{"formula": "ZrRhAs", "sg": "F-43m", "case": "(110) surface, 10.7 Å film", "xc": "HSE06", "E_vac − E_CBM [eV]": 3.5}
{"formula": "BaZnAl2(11-20) surface", "sg": "R-3m, no. 166", "case": "4.3 Å film", "xc": "HSE06", "electronic density of states near the Fermi level (within about 0.2 eV) [states/eV per atom]": 0.359}
{"formula": "Cd2OSe(110) surface", "sg": "I-42d, no. 122", "case": "3.9 Å film", "xc": "HISS", "computed bandgap [eV]": 3.4}
{"formula": "NiPd2Cd4", "sg": "I4/mmm, no. 139", "xc": "PBEsol", "remark": "doubtful: the cell and its end members may not have kept one structure", "alloy formation enthalpy from the Immm parent compounds Pd3Cd4 and Ni3Cd4 [meV per atom]": 7.866}
{"formula": "Sc6BiO12", "sg": "R-3", "case": "neutral Bi interstitial, 38-atom cell, from the pure elements", "xc": "HSE06", "remark": "doubtful: it includes the strain energy of another functional's geometry", "formation enthalpy [eV]": -0.6}
{"formula": "SrLa2ZrO6", "sg": "R3, no. 146", "xc": "SevenNet-l3i5 (machine-learned potential)", "volume per atom [A^3/atom]": 16}
{"formula": "ScBi2SbSe6", "case": "P substituting for Se (site 2 of 6) in a sheet, 1 in 24", "xc": "r2SCAN", "length of lattice vector a [Å]": 4.016, "cell length b [Å]": 7.083, "separation of the outermost nuclei along the surface normal [Å]": 6.819, "mean dopant-site bond length (CN = 6) [Å]": 2.881, "per-atom area change ΔA/A_0 [%]": -0.774}
{"formula": "SrAu4In", "sg": "F-43m, no. 216", "xc": "LDA", "electronic density of states near the Fermi level (within about 0.4 eV) [states/eV per atom]": 0.484}